Computed values

When the gas-phase dissociative electron attachment e⁻ + nBu → C2H5⁻ + C2H4 (parent molecule: butyl radical) is calculated with ωB97M-V//ωB97X-D3(BJ) (remark: not checked against measurements), the thermochemical threshold energy at 0 K is 1.18 eV. When an O atom (bonded to C and Al; accepting 2 H bonds from O) of intact adsorbed AlMe2(OiPr) on α-cristobalite SiO2(101) with 4.9 single silanols per nm² (coverage 0.61 per nm²) is calculated with r2SCAN on r2SCAN+rVV10 geometries, the Bader charge of O (ground state) is -1.36 e, the Bader charge of O (with the core hole, counting its charge) is -0.79 e and the adsorbate's gain of Bader electrons with the core hole (which overstates the charge transfer) is 0.12. When the Ga-Sn pair (GaSi–SnSi) in diamond cubic Si (charge 0, spin 1/2, about C3v symmetry, nucleus: Si with 4 Si at 2.35 to 2.36 Å, 5.97 Å from the atom with the most spin, mean of 3 alike) is calculated with HSE06 (remark: probably depends on the cell's size; the isotropic part lacks core polarization), the isotropic ²⁹Si hyperfine coupling a is -8.16 MHz and the axial ²⁹Si hyperfine coupling b (A∥ = a + 2b) is -4.57 MHz. When an In atom (bonded to 5 O at 2.08 to 2.29 Å) in glassy InGaZnO4 (defect-free, quenched sample 1) is calculated with r2SCAN with semicore states (remark: such values missed their lab check, which had only other elements; a learned potential made the glass), the quadrupole coupling C_Q of ¹¹⁵In is 287 MHz. We ran harmonic transition-state theory on optB88-vdW//rev-vdW-DF2 on decomposition of adsorbed Ir(CO)2 to adsorbed Ir(CO) and adsorbed CO on the Ir(111) surface (remark: the same calculation in rev-vdW-DF2 missed its lab check on barriers) and found that its log10 of the forward rate constant in s⁻¹ (200 °C) is 9.2, its log10 of the forward rate constant in s⁻¹ (300 °C) is 9.7, its log10 of the forward rate constant in s⁻¹ (400 °C) is 10.1 and its log10 of the backward rate constant in s⁻¹ (300 °C, per site at unit coverages) is 9.5. When a free pair of neutral germanium and yttrium atoms (lowest electronic state found, head-on collision, by centre-of-mass energy) is calculated with scalar-relativistic PBE0 (remark: not checked against measurements), the distance of closest approach (at 1 eV) is 1.943 Å, the distance of closest approach (at 3 eV) is 1.837 Å, the distance of closest approach (at 10 eV) is 1.629 Å, the distance of closest approach (at 30 eV) is 1.384 Å, the distance of closest approach (at 100 eV) is 1.096 Å and the distance of closest approach (at 300 eV) is 0.840 Å. When Ta(C2H5)(CH3)3Cl* → Ta(CH3)3Cl* + C2H5* on Al-terminated Al3Ta(110) is calculated with rev-vdW-DF2 (remark: this method missed its lab check), the activation barrier from the adsorbed reactant is 0.35 eV. When the reaction Ru(PhEt)(chd)* → Ru(chd)* + PhEt* on Ru(0001) precovered with 0.6 PhEt per nm² (1.59 nm² cell, PhEt: ethylbenzene, chd: 1,3-cyclohexadiene) is calculated with harmonic transition-state theory on rev-vdW-DF2 (remark: this method missed its lab check on clean surfaces' barriers; any barrier to entering the layer is left out; DFT didn't follow the whole path; may be too fast, as any rise to the separated fragments isn't counted), the log10 of the reaction probability per collision from the gas (300 °C, if the layer doesn't block it) is 0.0.